Simulation summary

Calculations on NbCsB<sub>2</sub>O<sub>6</sub> (Pmn2<sub>1</sub>) with SCAN yield a theoretical E<sub>gap</sub> of 3.80 eV.
Calculations on magnesium oxide (MgO) (Fm-3m) (on the r2SCAN structure) with PBE0 yield a theoretical E<sub>gap</sub> of 7.28 eV. Experimentally, it has a band gap of 7.8 eV (rock-salt, approximate).
Calculations on CsSmGeSe4 (P212121) with vdW-DF-cx (remark: 4f levels left out) yield a theoretical E<sub>gap</sub> of 1.55 eV. Experiment gives CsSmGeSe4 (P212121) a band gap of 2.2 eV (orthorhombic).
Calculations on γ-tungsten trioxide (on the r2SCAN structure) with QSGW with the vertex yield a theoretical E<sub>gap</sub> of 3.82 eV. When it is measured, the band gap is 2.8 eV (approximate).